{"formula": "sulfur monoxide", "sg": "R-3", "xc": "r2SCAN+rVV10", "V/N [Å³ per atom]": 20.9}
{"formula": "NiAu4S3", "sg": "P63/mmc", "xc": "r2SCAN+rVV10", "V/N [Å³ per atom]": 17.9}